Simulation summary

With harmonic transition-state theory on RPBE//rev-vdW-DF2, we obtain for the reaction Cu(hfac)(vtms)* + H* → Cu(vtms)* + Hhfac* on Al/Cu-terminated η2-CuAl(001) (axes b < c < a) (Hhfac: hexafluoroacetylacetone (enol), hfac: hexafluoroacetylacetonate, vtms: vinyltrimethylsilane, SiC5H12) (remark: the saddle is only one stage's, and another may be higher; DFT didn't follow the whole path) a lg(k<sub>f</sub>/s⁻¹) at 200 °C, site-normalised, unit coverages of -2.5, a lg(k<sub>f</sub>/s⁻¹) at 300 °C, site-normalised, unit coverages of 0.2, a lg(k<sub>f</sub>/s⁻¹) at 400 °C, site-normalised, unit coverages of 2.0 and a log10 of the reverse reaction rate per site in s⁻¹ at unit coverages and 300 °C of -1.0.